Simulation summary

| Formula | System | Theory | Remark | Result |
|---|---|---|---|---|
| slab model of the orthorhombic Pbcn HfO2 (010) surface (free-standing, 8 cation layers) | indexed on a 4.9 × 5.7 × 5.2 Å cell, bare | r²SCAN+rVV10 | not checked against measurements | mean cation Bader charge in cation layer 1 (counted from the surface, mean of both faces) 2.59 e; mean cation Bader charge in cation layer 2 (counted from the surface, mean of both faces) 2.66 e; mean cation Bader charge in cation layer 3 (counted from the surface, mean of both faces) 2.66 e; mean cation Bader charge in cation layer 4 (counted from the surface, mean of both faces) 2.66 e |
| free-standing (011) slab of monoclinic (P21/c) ZrO2 with 8 cation layers | with 2 × (O replaced by 2 F) on each face per 38 Å² cell | r²SCAN+rVV10 | not checked against measurements | mean cation Bader charge in cation layer 1 (counted from the surface, mean of both faces) 2.73 e; mean cation Bader charge in cation layer 2 (counted from the surface, mean of both faces) 2.69 e; mean cation Bader charge in cation layer 3 (counted from the surface, mean of both faces) 2.67 e; mean cation Bader charge in cation layer 4 (counted from the surface, mean of both faces) 2.67 e |
| free-standing (001) slab of monoclinic (P21/c) Hf0.5Zr0.5O2 with 2 cation layers | Hf and Zr in alternate planes, with 2 × (O replaced by 2 F) on each face per 27 Å² cell | r²SCAN+rVV10 | not checked against measurements | mean cation Bader charge in cation layer 1 (counted from the face with the higher vacuum level) 2.76 e; mean cation Bader charge in cation layer 2 (counted from the face with the higher vacuum level) 2.76 e |